Computed values

[ωB97M-V//ωB97X-D3(BJ)] dissociation of Os(OH)⁺ into Os⁺ and OH in the gas phase (remark: not checked against measurements; includes a large, rough spin-orbit shift): dissociation energy (T = 0 K) = 3.73 eV
[PBE0-D3(BJ)//ωB97X-D3(BJ)] cleavage of the NiCl–OH bond in gas-phase NiCl(OH) (remark: not checked against measurements): bond cleavage energy at 0 K = 3.74 eV
[r2SCAN-D4//ωB97X-D3(BJ)] gas-phase dissociative ionization e⁻ + SeH(iPr) → SeH⁺ + iPr + 2 e⁻ (remark: not checked against measurements): thermodynamic energy threshold E_thr at 0 K = 12.17 eV
[r²SCAN] non-crystalline In–Ga–Zn oxide with [In]:[Ga]:[Zn] = 3:1:1, O atom (bonded to 3 In and 1 Ga at 2.13 to 2.17 Å), defect-free, melt-quenched sample 1 (remark: such values missed their lab check; a learned potential made the glass): ¹⁷O NMR quadrupolar coupling parameter C_Q = 1.90 MHz, electric field gradient asymmetry parameter = 0.89